Simulation summary

Y3GaO6 in R-3, temperature: 300
functional: HSE06 hybrid DFT
lattice thermal conductivity in its best direction at 300 K by the Boltzmann equation in HSE06: 8.43 W/(m K)
mean lattice thermal conductivity with one isotope of each element at 300 K by the Boltzmann equation in HSE06: 8.05 W/(m K)
share of the heat-carrying phonons' scattering that is by four-phonon collisions at 300 K by the Boltzmann equation in HSE06: 3.1 %
free path beyond which half of the heat is carried at 300 K by the Boltzmann equation in HSE06: 57.5 nm
lattice thermal conductivity along a at 300 K by the Boltzmann equation in HSE06: 8.43 W/(m K)
lattice thermal conductivity along b at 300 K by the Boltzmann equation in HSE06: 8.43 W/(m K)